First-principles data

Compound	Space group	Case	Method	Remark	Result
hexagonal La$_{2}$O$_{3}$	P$\bar{3}$m1, trigonal	Co-on-La substitution, net spin 3 μB at charge -1 and 2 μB at charge -2, in a metastable form at charge -2	DD-r²SCAN	it has rearranged away from the named sites; one vibration describes it poorly; the host also self-traps holes; such values missed their lab check	photoluminescence linewidth at 0 K for recombination of a valence-band hole with the defect in charge state -2 0.40 eV
monoclinic HfO$_{2}$	-	Cu interstitial defect paired with a Sn-on-Hf substitution, charge +2, spin 1/2, about C1 symmetry, nucleus: Hf with 7 O at 2.05 to 2.21 Å, 2.96 Å from the atom with the most spin	r²SCAN on HSE06 geometries	-	Voronoi spin population of the atom -0.003 electrons
Si$_{2}$N$_{2}$O	Cmc2$_{1}$, orthorhombic	sinoite structure, axes c < b < a, in shear on (001) along [110], other stresses relaxed	RPBE	-	Cauchy shear stress at 35% shear strain 17.6 GPa
a 3-atom Sn cluster on Rh(111)	-	unreacted with the surface	DFT-PBEsol	the same calculation in r2SCAN+rVV10 missed its lab check	energy of the non-flat (heaped or upright) geometry referenced to the flat-lying geometry 2.39 eV
SiH$_{3}$SiHSiH$_{3}$ adsorbed on the Si-terminated HfSi(210) surface (b < c < a)	-	-	RPBE//rev-vdW-DF2	the same calculation in rev-vdW-DF2 missed its lab check	ΔE$_{f}$ [SiH$_{4}$(g)/H$_{2}$(g) reference] -0.80 eV
α-cristobalite SiO2(101) with 4.9 single silanols per nm²	-	reaction O-Si(OEt)3* + N2H4 → O-Si(OEt)2(NHNH2)* + EtOH (co-reactant's ligand exchange; following O-H* + Si(OEt)4 → O-Si(OEt)3* + EtOH; the grafted Si is bonded to one O of the surface), 1.63 nm² cell	r²SCAN+rVV10	-	theoretical initial band gap E$_{g}$ of the thin slab with its surface states 6.05 eV; theoretical gap between the highest occupied and lowest unoccupied levels of the thin slab at the transition state (surface states included) 5.76 eV; theoretical E$_{LUMO}$ − E$_{HOMO}$ of the thin slab after the step (surface states counted, any volatile product removed) 5.62 eV
amorphous In-Ga-Zn-O (In:Ga:Zn = 10:1:1)	-	O atom (neighbours Ga at 1.84 Å (which has 4 O), Zn at 1.87 Å (4 O), In at 2.12 Å (5 O); 3.0 Å from the defect) at interstitial H (charge -1; as H on metal; nearest metals In at 1.8 Å, In at 2.8 Å, Zn at 2.9 Å, Ga at 3.2 Å and In at 3.2 Å)	r²SCAN ΔSCF	not checked against measurements; a learned potential made the glass; usually not the lowest form at this charge; includes a lasting rearrangement of the glass; without the cell's charged background, about 0.2 eV higher per unit of positive charge	O 1s core-level shift (CLS) from the mean O binding energy in the pristine film 0.01 eV
a single Ir adatom on bare wurtzite ZnO(10-10)	-	-	HSE06+D3(BJ)//r²SCAN+rVV10	the same calculation in r2SCAN+rVV10 missed its lab check on metal adatoms; the adatom is metastable, as it's lower once it enters or rearranges the surface	atomic adsorption energy with respect to the isolated atom (negative means binding) -2.626 eV
I/Si(111), coverage 10.4 I nm⁻², adsorbed on the clean 2×2 adatom/rest-atom reconstruction	-	reaction HI(g) → I(surface) + 1/2 H2(g), 1.53 nm² cell	HSE06//r²SCAN+rVV10	r2SCAN+rVV10 missed its lab check on metals; a rebuilt layer, which a real surface needn't reach	coverage-averaged reaction energy, 0 → this coverage -0.97 eV
Mo	Im$\bar{3}$m, cubic	pair of nitrogen interstitials, 108-site supercell, 3.07 Å apart, sharing 2 host neighbours, each N beside 6 Mo	PBEsol on rescaled r²SCAN geometries	not checked against measurements; the interaction reaches far, so further shells and periodic images may matter	pair binding energy (positive when binding is favorable) 0.207 eV
WSSe/WSSe bilayer whose lower layer has its S side up and upper layer its S side down (Se-W-S then S-W-Se from the bottom), sliding from AbA BcB to AbA CaC	-	at +2% biaxial strain, sites lettered from the bottom, anions in capitals	rev-vdW-DF2	not checked against measurements	a (constrained to the lattice constant of an identically strained monolayer) 3.298 Å; Δ(V$_{vac}$,top − V$_{vac}$,bottom) 157.0 mV; switchable out-of-plane polarization P_2D (half the absolute change in dipole per area) 0.695 pC/m; 2D elastic stiffness constant C$_{11}$ of the monolayer 117.9 N/m; 2D elastic stiffness constant C$_{12}$ of the monolayer 23.3 N/m
alpha-Al$_{2}$O$_{3}$	-	As-on-O substitution, neutral, 1 unpaired electron, averaged over directions	r²SCAN + T-matrix and Boltzmann transport	this method missed its lab check; leaves out scattering by the defect's spin or reorientation	κ$_{lat}$(300 K) at a defect concentration of 1×10¹⁷ cm⁻³ 39.5 W/(m·K); lattice component of the thermal conductivity at 300 K with 1 × 10¹⁸ defects per cm³ 39.2 W/(m·K); phonon thermal conductivity at 300 K and a defect density of 1 × 10¹⁹ cm⁻³ 36.7 W/(m·K); lattice contribution to the thermal conductivity at 300 K with 1 × 10²⁰ defects per cm³ 25.9 W/(m·K); phonon heat conductivity for 1 × 10²¹ defects per cubic centimeter at 300 K 11.6 W/(m·K)
Ru	P6$_{3}$/mmc, hexagonal	interstitial N paired with Mo substituting for Ru, 96-site supercell, 4.28 Å apart, sharing 1 host neighbour, N beside 6 Ru	DFT-r2SCAN	-	change in total relaxation volume on association of the two defects -0.1 Å^3; largest shift in position of any host atom 0.13 Å; Bader charge on Mo 0.83 e; closest Mo-Ru contact 2.61 Å; distance of the molybdenum atom from its nominal lattice position 0.01 Å; Bader charge on N -1.09 e
surface reaction ZrI$_{2}$* + H* → ZrI* + HI* on D0₂₃-structured ZrAl$_{3}$(110) terminated by Al	-	-	r²SCAN+rVV10//rev-vdW-DF2	this method puts whole depositions too far uphill	Δ$_{r}$E for separately adsorbed species 2.16 eV
NO adsorbed on the Ir(100) surface	-	-	rev-vdW-DF2	-	vibrational zero-point energy change accompanying adsorption 0.07 eV; net Bader charge of the adsorbate -0.39 e; Δφ on adsorption at 1.19 nm² per adsorbate 0.08 eV; highest harmonic wavenumber of the adsorbate 1572 cm⁻¹
CF$_{2}$/4H-SiC(11$\bar{2}$0) (bare)	-	coverage 0.93 per nm², reacted: split into CF (on C and Si) and F (on Si), 1 C-F bond opened	RPBE-D3//r²SCAN+rVV10	the same calculation in r2SCAN+rVV10 missed its lab check; other products may be lower	adsorption energy with surface reaction, referenced to the gas-phase molecule (exothermic negative) -4.14 eV
cubic Y$_{2}$O$_{3}$	-	H interstitial defect paired with a Ca-on-Y substitution, charge 0, C1 symmetry, atom: the defect's H, with 1 O, 2 Y and 1 Ca as neighbours	DFT-r2SCAN	-	largest eigenvalue of the on-site force-constant matrix (all other atoms held fixed) 41.0 eV/Å²; self-force constant along the middle principal axis with the rest of the lattice frozen 3.13 eV/Å²; smallest eigenvalue of the on-site force-constant matrix with all other atoms held fixed 1.97 eV/Å²; harmonic zero-point energy difference (H minus D) 88 meV
TiSi$_{2}$	Fddd, orthorhombic	unsupported (111) film with a thickness of 0.87 nm, made, with a the shortest axis and c the longest, 14 atomic layers, both faces Si-terminated and cut 0.28 Å above the next Si layer, with 4.4 Cl atoms/nm² adsorbed in an ordered layer on the top face, 300 K, current along [1-10]	DFT-r2SCAN	not checked against measurements	ballistic-limit G/W (chemical potential shift Δμ = -0.2 eV) 5.35 G₀/nm; ballistic-limit G/W (chemical potential shift Δμ = -0.1 eV) 3.86 G₀/nm; ballistic-limit G/W (chemical potential shift Δμ = +0.1 eV) 4.42 G₀/nm; ballistic-limit G/W (chemical potential shift Δμ = +0.2 eV) 3.92 G₀/nm
uncoated AlN(10$\bar{1}$0) substrate	-	ordered monolayer of the sulfonic acid C6H6O3S (R-SO3H → RSO3* + H*, R = phenyl, H* on a surface anion), 4.32 molecules per nm², 2 per cell	BEEF-vdW on rev-vdW-DF2 geometries	not checked against measurements	per-molecule reaction energy ΔE$_{r}$ (from the uncoated surface and gaseous reactant, ΔE$_{r}$ < 0 favorable) -4.29 eV
vapor-phase abstraction reaction of (ethylbenzene)(1,3-butadiene)ruthenium with O to Ru(cyclo[C(CH$_{2}$CH$_{2}$)CHCHCHCHCH])(CH$_{2}$CHCHCH$_{2}$) + OH	-	PhEt: ethylbenzene	PBE0-D3(BJ)//ωB97X-D3(BJ)	the same calculation in ωB97M-V missed its lab check on transition metals' reaction enthalpies	heat of reaction ΔH at 298 K -14.7 kJ mol⁻¹
an O vacancy with added H near the interface of amorphous Al2O3 on amorphous SiO2	-	2.6 Å into the amorphous Al2O3 from interface 1	HISS	one site in one model; includes a wider rearrangement of the stack; an unsure charge correction; not checked against measurements	binding energy of H relative to a free H atom (positive if bound), charge state -1 before and after binding 3.84 eV; energy released on binding a free H atom, with the Fermi level at the conduction-band minimum of amorphous Al$_{2}$O$_{3}$ 2.71 eV
BN	P6$_{3}$mc, hexagonal	wurtzite structure, in shear on (0001) along [2-1-10], other stresses relaxed	RPBE	not checked against measurements; the crystal gives way abruptly	engineering shear strain γ$_{m}$ corresponding to the stress maximum 28.9 %
amorphous Si$_{3}$N$_{4}$ terminated with 4.3 F and 4.3 NH per nm²	-	O atom (bonded to H and C, and to Si of the surface; donating an H bond to N) of intact adsorbed MeOH, coverage 0.86 per nm²	r²SCAN on r²SCAN+rVV10 geometries	one small patch, and a learned potential made the glass; the surface is metastable, as it has a lower form	ground-state partial charge on O from Bader analysis -1.30 e; Bader charge of O with the core hole (hole charge included) -0.80 e; adsorbate's uptake of Bader electrons in response to core ionisation (overstates the charge transfer) 0.20
gaseous LaH(vinyl)2	-	name: hydridodivinyllanthanum	binary-encounter-Bethe (BEB) theory on G0W0 levels//ωB97X-D3(BJ)	not checked against measurements	total ionisation cross section σ$_{ion}$ for 70 eV electrons 18.2 Å²; total ionisation cross section σ$_{ion}$ for 100 eV electrons 17.2 Å²; total ionisation cross section σ$_{ion}$ for 200 eV electrons 13.1 Å²; total ionisation cross section σ$_{ion}$ for 500 eV electrons 7.45 Å²; total ionisation cross section σ$_{ion}$ for 1000 eV electrons 4.46 Å²
amorphous Ga-Zn oxide (Ga:Zn = 1:1)	-	Ga atom (bonded to 4 O; 2.74 Å from the defect) at an O vacancy holding two H (charge +2; as one H on metal and a hydroxyl; the missing O was bonded to 2 Ga and 1 Zn; nearest metals Ga at 1.8 Å, Zn at 2.2 Å, Ga at 2.9 Å, Zn at 3.1 Å and Ga at 3.2 Å)	DFT-r2SCAN	not checked against measurements; a learned potential made the glass; without the cell's charged background, about 0.2 eV higher per unit of positive charge; with the core hole its sign may differ	initial-state chemical shift of the Ga 1s binding energy from its mean in the defect-free film 0.82 eV; initial-state contribution to the Ga 1s binding energy shift, referenced to the same atom with no defect present 0.14 eV
perovskite SrZrO3 with 2 Nb for Zr and 1 Sr vacancy in 8 formula units	-	lowest arrangement found, stress-free, space group P1, pseudocubic axes a ≤ b ≤ c	DFT (LDA)	the same calculation in PBEsol on the r2SCAN+rVV10 structure missed its lab check	optical dielectric constant along the a axis 4.86; b-axis optical permittivity 4.84; ε$_{∞}$ (E ∥ c) 4.92
Zn$_{2}$SnO$_{4}$ (P$_{4122}$) doped to 3.1×10²¹ cm⁻³ with Al on the Zn sublattice (12.5% of sites)	-	periodic array of neutral dopants, site beside 6 O, at the undoped r2SCAN lattice, no spin-orbit coupling	TASK on r²SCAN geometries	not checked against measurements	doped-to-undoped band velocity ratio at the Fermi surface, corrected for supercell band folding 0.95; Bloch spectral weight of the unfolded band at the Fermi level E$_{F}$ 96 %; proportion of the band's wavefunction weight on Al sites at E = E$_{F}$ 0.7 %; projected weight of the undoped band on the atom to be replaced, at the Fermi surface 1.6 %
bixbyite In2O3	Ia-3	Mo on In's site next to interstitial O, charge 0, spin 1/2, on the In site with 6 O at a mean 2.19 Å, about C1 symmetry, nucleus: In with 7 O at 2.14 to 2.30 Å, 3.52 Å from the atom with the most spin	DD-PBE0 on HSE06 geometries	the isotropic part lacks core polarization	¹¹⁵In isotropic hyperfine constant 105 MHz; axial component of the ¹¹⁵In hyperfine tensor, (A∥ − a$_{iso}$)/2 2.41 MHz
bare Ta(110)	-	ordered monolayer of the amine C12H27N (R-NH2 → RNH2*, R = dodecyl), 5.21 molecules per nm², 2 per cell	rev-vdW-DF2	this kind of calculation missed its lab check; such changes were mostly too negative	ΔWF upon coating -3.04 eV
TiSi$_{2}$O$_{6}$ glass	-	one H2O molecule, at one cell's bottleneck, in a ring of 1 Ti, 5 Si and 6 O atoms, centred 1.7 Å from the nearest atom of the undisturbed glass, closest contact H to O 1.68 Å	r²SCAN+rVV10	not checked against measurements; a learned potential made the glass	activation energy of permeability (peak of the lowest-barrier path across the glass, gas-phase reference) 0.27 eV; diffusion energy barrier ΔE$_{diff}$ (top of the easiest pathway through the glass, with the lowest-energy site as zero) 1.18 eV; zero-point vibrational energy correction to the permeation barrier height 0.12 eV
gas-phase protolysis MoCp2Cl2 + HI → MoCp2ClI + HCl	-	-	transition-state theory with Eckart tunneling on r²SCAN-D4//ωB97X-D3(BJ)	the same calculation in ωB97M-V missed its lab check on rates; spin-contaminated	log10(k$_{∞}$/cm³ molecule⁻¹ s⁻¹) at 100 °C -21.7; log10(k$_{∞}$/cm³ molecule⁻¹ s⁻¹) at 200 °C -20.0; log10(k$_{∞}$/cm³ molecule⁻¹ s⁻¹) at 300 °C -18.9; log10(k$_{∞}$/cm³ molecule⁻¹ s⁻¹) at 400 °C -18.2
amorphous In-Ga-Zn oxide (In:Ga:Zn = 5:1:6)	-	O atom (bonded to 2 In and 2 Zn; 3.39 Å from the defect) at an O vacancy (charge 0; the missing O was bonded to 1 In and 2 Zn; nearest metals In at 1.3 Å, Zn at 1.7 Å, Zn at 2.7 Å, Zn at 2.8 Å and Zn at 3.2 Å)	DFT-r2SCAN	not checked against measurements; a learned potential made the glass; includes a lasting rearrangement of the glass; with the core hole its sign may differ	initial-state chemical shift of the O 1s binding energy from its mean in the defect-free film 0.15 eV; initial-state contribution to the O 1s binding energy shift, referenced to the same atom with no defect present 0.11 eV